compound, space group, case, theory, result
Ni0.25Zn0.75Pt, P4/mmm, random alloy, r2SCAN, average magnitude of the local Ni spin moment (atomic spheres) 0.96 μB; average magnitude of the local Pt spin moment (atomic spheres) 0.07 μB
Hf0.75V0.25N, Fm-3m, random alloy, r2SCAN, average magnitude of the local V spin moment (atomic spheres) 1.78 μB